Simulation summary

Formula & System & Method & Remark & Result \\
\hline
V_Ga near the interface of SiO2 on polar Al0.25Ga0.75N surfaces & 3.9 Å inside Al0.25Ga0.75N from its N-polar (000-1) interface with SiO2 (interface 2), bonded to 4 N & DFT-r2SCAN & one site in one model; a metastable level in HSE06; the defect moves or rebonds away from this site; a broken-symmetry spin state; the same calculation in HSE06 missed its lab check & (+2/+1) charge transition level above the VBM of Al0.25Ga0.75N 0.98 eV \\
a Ga vacancy with added 2 H near the interface of Si3N4 on the polar faces of Al0.25Ga0.75N & 3.2 Å into the Al0.25Ga0.75N from interface 1, the metal face, (0001), of Al0.25Ga0.75N against Si3N4 & DFT-r2SCAN & one site in one model; the same calculation in HSE06 missed its lab check & (0/-1) charge transition level above the VBM of Al0.25Ga0.75N 1.00 eV \\
Al2O3/Al0.25Ga0.75N(0001) interface with a nearby nitrogen vacancy & 6.1 Å into the Al0.25Ga0.75N from interface 2 (N-face (000-1) Al0.25Ga0.75N against Al2O3), site bonded to 1 Al + 3 Ga & DFT-HSE06 & one site in one model; this method missed its lab check & (+3/+1) charge transition level above the VBM of Al0.25Ga0.75N 0.69 eV; E_c − E(+3/+1), Al0.25Ga0.75N 3.02 eV; (+3/+1) charge transition level above the a-Al2O3 VBM 1.74 eV; energy from the +3/+1 transition level up to the amorphous Al2O3 CBM 3.70 eV; (+1/0) charge transition level above the VBM of Al0.25Ga0.75N 3.27 eV; E_c − E(+1/0), Al0.25Ga0.75N 0.44 eV \\